{"formula": "AlH(CH3)2Cl + CoCl → AlH(CH3)Cl + Co(CH3)Cl reaction with all species adsorbed on Al/Co-terminated CoAl(110)", "xc": "rev-vdW-DF2", "remark": "this method puts whole depositions too far uphill; the program warned about an electronic state", "reaction energy E_rxn, non-interacting separate adsorbates [eV]": -0.34}
{"formula": "otherwise H-covered Si(001)-2×1", "case": "reaction PH2* + H* → PH* + H2(g) (elimination from an adsorbed fragment; the group's H leaves with the other site's H, and its P atom bonds to that site) at neighbouring atoms of two dimers in one row (Ge-PH2 and Ge-H), 2.36 nm² cell", "xc": "rev-vdW-DF2//r2SCAN+rVV10", "remark": "not checked against measurements", "energy change of reaction, final state = separated products [eV]": 1.16, "reaction energy to the adsorbed products, before desorption [eV]": 1.10, "E_des (product) [eV]": 0.06}
{"formula": "clean TiN (100) facet", "case": "reaction MoO2Br2 → MoO2Br* + Br* at a full inhibitor layer of bis(dimethylamino)dimethylsilane (bound by SiMe2(NMe2)2 → SiC4H12N* + C2H6N*; 1.1 per nm²), 1.78 nm² cell", "xc": "rev-vdW-DF2//r2SCAN+rVV10", "remark": "not checked against measurements", "ΔE_rxn (separated reactants → adsorbed products) [eV]": -3.58}
{"formula": "OH-terminated amorphous Ta2O5 (4.7 OH nm⁻²)", "case": "reaction Ru(tmm)(CO)3 → Ru(tmm)(CO)2* + CO (Ru(tmm)(CO)3 = tricarbonyl(trimethylenemethane)ruthenium) at a full inhibitor layer of trimethoxy(propyl)silane (bound by Si(nPr)(OMe)3 + H* → SiC5H13O2* + CH4O; 1.6 per nm²), less one molecule per cell,, 1.27 nm² cell", "xc": "rev-vdW-DF2//r2SCAN+rVV10", "remark": "not checked against measurements; one patch of a glass that a learned potential made; the slab has a lower form", "ΔE_rxn (separated reactants → adsorbed products) [eV]": 0.71, "reaction energy from the separated reactants to the separated products [eV]": 0.90}
{"formula": "SiH3CH3* dissociation to SiH2CH3* + H* over the Ru/Si-terminated CsCl-type RuSi(110) slab", "xc": "r2SCAN+rVV10//rev-vdW-DF2", "remark": "not checked against measurements", "reaction energy E_rxn, non-interacting separate adsorbates [eV]": 0.06}
{"formula": "OH-terminated amorphous Al2O3 (7.2 OH nm⁻²)", "case": "reaction O-H* + MoCl5 → O-MoCl4* + HCl at a full inhibitor layer of butylsilane (bound by SiH3(nBu) + H* → SiC4H11* + H2; 2.7 per nm²), 1.11 nm² cell", "xc": "HSE06-D3(BJ)//r2SCAN+rVV10", "remark": "not checked against measurements; one patch of a glass that a learned potential made; the separated products may be too high; the slab has a lower form", "reaction energy from the separated reactants to the separated products [eV]": -0.66}
{"formula": "elementary step *SiCl4 → *SiCl3 + *Cl on the Ni/Si-terminated (010) facet of NiSi in the cell setting with b < a < c", "xc": "rev-vdW-DF2", "remark": "not checked against measurements", "reaction energy E_rxn, non-interacting separate adsorbates [eV]": -1.26}
{"formula": "Br atom transfer from adsorbed MoBr2 to the Si-terminated Mo3Si(110) surface, leaving MoBr*", "xc": "RPBE//rev-vdW-DF2", "remark": "this method puts whole depositions too far uphill", "reaction energy E_rxn, non-interacting separate adsorbates [eV]": 0.06}
{"formula": "OH-terminated amorphous TiO2 (4.1 OH nm⁻²)", "case": "reaction O-[C3H9Si]* + HfCl4 → O-HfCl3* + [C3H9Si]Cl at a full inhibitor layer of (dimethylamino)trimethylsilane (bound by SiMe3(NMe2) + H* → SiC3H9* + C2H7N; 3.4 per nm²), 1.46 nm² cell", "xc": "rev-vdW-DF2//r2SCAN+rVV10", "remark": "not checked against measurements; one patch of a glass that a learned potential made", "reaction energy from the separated reactants to the separated products [eV]": -0.48}
{"formula": "bare Pt(111)", "case": "reaction RuCp2 → C10H9Ru* + H* (by C-H scission; RuCp2 = bis(cyclopentadienyl)ruthenium), 1.07 nm² cell", "xc": "optB88-vdW//r2SCAN+rVV10", "remark": "not checked against measurements; its electronic state is in doubt", "ΔE_rxn (separated reactants → adsorbed products) [eV]": -1.32}
{"formula": "the reaction Ta(N(CH3)2)3(NH2)* → Ta(N(CH3)2)3(NH)* + H* on N-terminated ε-TaN(10-11)", "xc": "optB88-vdW//rev-vdW-DF2", "remark": "this method puts whole depositions too far uphill", "reaction energy E_rxn, non-interacting separate adsorbates [eV]": -1.28}
{"formula": "surface reaction CH2NH2_ads → CHNH2_ads + H_ads on single-crystal Cu(111)", "xc": "optB88-vdW//rev-vdW-DF2", "remark": "not checked against measurements", "reaction energy E_rxn, non-interacting separate adsorbates [eV]": 0.54}
{"formula": "amorphous MoO3, OH coverage 4.1 nm⁻² (native MoOx model)", "case": "reaction O-H* + Ru(C6H6)(chd) → O-Ru(chd)(C6H6·H)* (Ru(C6H6)(chd) = (benzene)(1,3-cyclohexadiene)ruthenium), 1.46 nm² cell", "xc": "HSE06-D3(BJ)//r2SCAN+rVV10", "remark": "not checked against measurements; one patch of a glass that a learned potential made", "ΔE_rxn (separated reactants → adsorbed products) [eV]": -1.25}
{"formula": "Ru(CH2CHCHCH2)(CO)3* → Ru(CO)3* + CH2CHCHCH2* on Ru(0001)", "xc": "rev-vdW-DF2", "remark": "this method puts whole depositions too far uphill", "reaction energy E_rxn, non-interacting separate adsorbates [eV]": -0.12}
{"formula": "surface reaction BH2Br_ads → BH2_ads + Br_ads on single-crystal Mo(321)", "xc": "RPBE//rev-vdW-DF2", "remark": "not checked against measurements", "reaction energy E_rxn, non-interacting separate adsorbates [eV]": -1.69}
{"formula": "amorphous phase of Zn2SiO4", "case": "reaction Si-O + H2O → Si-OH + H-O of one molecule with one Si-O bond, at one 1.65 Å bond picked as typical, with the attacked Si bonded to 4 O, and the leaving O to 1 Si and 2 Zn at angles of 117° and 134° to the bond", "xc": "rev-vdW-DF2 on r2SCAN+rVV10 geometries", "remark": "the same calculation in r2SCAN+rVV10 missed its lab check on reaction energies; a learned potential made the glass; other bonds change too; the search is unsure in glasses with a metal", "product-state energy with the free molecule plus empty glass as the zero of energy (negative = more stable) [eV]": 0.59}